DFT results

r2SCAN meta-GGA predicts that Rh2WO6 [I4/m] has a volume of 13 Å³ per atom.
r2SCAN meta-GGA predicts that Pd2CuB [Pnma] has a volume of 12 Å³ per atom.